Computed values

We ran r2SCAN on HSE06 geometries on Li on the Zn site in monoclinic IGZO (space group P2/m) (Ga and Zn ordered in rows, charge +1, spin 1, about C1 symmetry, nucleus: Li with 5 O at 1.90 to 2.30 Å, part of the defect, 1.97 Å from the atom with the most spin) and found that its ⁷Li Fermi contact coupling A_iso is -2.67 MHz, its anisotropic ⁷Li hyperfine constant b (A∥ = a + 2b) is 1.12 MHz, its ⁷Li quadrupolar coupling constant CQ is -0.10 MHz and its Voronoi spin population of the atom is -0.010 electrons.